Simulation summary

Formula & Space group & System & Theory & Remark & Result \\
\hline
W$_{2}$ZrTa$_{3}$ & P4/mmm & - & PET-OMAD-S (machine-learned potential) & - & minimum optical phonon frequency ω$_{min}$ at the Γ point (imaginary modes negative) 62.90 cm⁻¹ \\
CuCo$_{3}$ & P4/mmm & - & DFT-LDA & without LO-TO splitting & ω$_{max}$(Γ) 282 cm⁻¹ \\
TaNSe & C2/m & - & HSE06 hybrid DFT & - & calculated band gap 1.13 eV \\
Sr$_{3}$Na$_{3}$P$_{2}$Sb & P$\bar{6}$2m & - & r2SCAN meta-GGA & - & formation enthalpy -0.98 eV atom⁻¹ \\
ZnCsP & P$\bar{6}$m2 & - & r2SCAN meta-GGA & doubtful & CBM effective mass 0.22 mₑ \\
Ru$_{5}$W$_{3}$ & P$\bar{6}$m2 & - & r2SCAN meta-GGA & - & phonon contribution to the basal-plane electrical resistivity at 300 K 20.03 micro-ohm cm; phonon resistivity ρ$_{ph}$ parallel to c at T = 300 K 40.27 micro-ohm cm; EPC constant λ 0.827; 300 K electron mean free path 3.500 nm \\
Co$_{2}$CaSiGe & I4mm & - & r2SCAN meta-GGA & - & intrinsic resistivity at 300 K 12.6 micro-ohm cm \\
SrBa$_{3}$Cl$_{8}$ & Pm$\bar{3}$m & - & PET-MAD-S 1.6 (machine-learned potential) & - & compression modulus 34 GPa \\
ScY$_{2}$CdN & P4/mmm & - & vdW-DF2 & - & formation enthalpy -0.91 eV atom⁻¹ \\
BiAuS$_{2}$ & R$\bar{3}$m & biaxial ε$_{∥}$ = -0.75%, (0001) plane & N12 & - & volume per atom 28.0 Å³ per atom \\
NiNbBaAs$_{2}$ & I$\bar{4}$m2 & - & r2SCAN meta-GGA & - & a 4.029 Å; cell length c 13.71 Å; calculated density 6.552 g/cc; mean nearest-neighbor separation 2.693 Å \\
PtLaAs & P$\bar{6}$m2 & - & MACE-MPA-0 (machine-learned potential) & - & compression modulus 98 GPa \\
RuCuAl & I4mm & - & r²SCAN+rVV10 & - & calculated band gap 0.00 eV \\
Al$_{6}$Ir$_{2}$CoTi$_{3}$ & Cmmm & pressurized to 5 GPa & GGA-PBEsol & - & calculated band gap 0.00 eV \\
Tl4Cu3AgS4 & I-42m & - & SCAN+rVV10 & doubtful: it includes the strain energy of another functional's geometry & alloy formation enthalpy from the P4/nmm parent compounds TlCuS and TlAgS 19.16 meV/atom \\
HZnOF & Pnma & - & SevenNet-l3i5 (machine-learned potential) & - & formation enthalpy -1.63 eV atom⁻¹ \\
AlCoTi & I4mm & [001] axis strained uniaxially by -1% & r²SCAN+rVV10 & - & resistivity–mean free path product in the basal plane 12.25 10⁻¹⁶ Ω m²; ρ$_{0λ}$ along c 14.23 10⁻¹⁶ Ω m²; strain energy E$_{s}$ 0.512 meV/atom; uniaxial tensile stress (negative in compression) -1.124 GPa \\
HgP$_{2}$ & Pna2$_{1}$ & - & DFT-LDA & - & volume per atom 22.0 Å³ per atom \\
Tl$_{2}$SCl$_{6}$ & Fm$\bar{3}$m & - & GGA-PBEsol & - & calculated density 4.879 g/cc; mean nearest-neighbor separation 2.552 Å; a 9.618 Å; ⟨d⟩ from the Tl site to its 12 NNs 3.402 Å \\
CrAs$_{2}$ & C2/m & [001] axis strained uniaxially by +3% & r2SCAN meta-GGA & - & a 8.891 Å; lattice parameter b 3.173 Å; cell length c 7.620 Å; calculated density 7.268 g/cc; mean nearest-neighbor separation 2.457 Å; minimum first-shell distance around Cr 2.449 Å \\
Al$_{3}$Pt$_{2}$Ir & Cmmm & in the unit cell of IrCu$_{2}$Al$_{3}$ & optB86b-vdW & - & density of states within about 0.2 eV of the Fermi energy 0.455 states/eV per atom \\
Ga$_{2}$Ca$_{3}$As$_{4}$ & C2/c & - & HSE06 hybrid DFT & - & calculated band gap 1.23 eV \\
GaAsSSe$_{3}$ & P1 & - & DSH & - & calculated band gap 2.36 eV \\
Y2Au2Al & Cmmm & - & r2SCAN meta-GGA & - & density of states within about 0.2 eV of the Fermi energy 0.541 states/eV per atom \\